MACE-MPA-0+D3(BJ) (machine-learned potential) gives orthorhombic As2TeO6 [Cmce, #64] an enthalpy of formation of -1.22 eV/atom.

PET-OMAD-S+D3(BJ) (machine-learned potential) gives Na2PtS2 [Immm] an enthalpy of formation of -0.95 eV/atom.